| Crystal | System | Method | Remark | Passivation reaction energy (negative if exothermic) exchanging atoms with orthorhombic S8 (Fermi level at mid-gap of GaN) [eV] | Passivation reaction energy (negative if exothermic) from H2S, releasing H2 (Fermi level at mid-gap of GaN) [eV] |
|---|---|---|---|---|---|
| (V_N + S) near the interface of polar-oriented GaN with overlying Si₃N₄ | Ga-face GaN(0001)/Si₃N₄, interface no. 1, 1.4 Å on the GaN side | r2SCAN | one site in one model; not checked against measurements | -1.82 | -1.54 |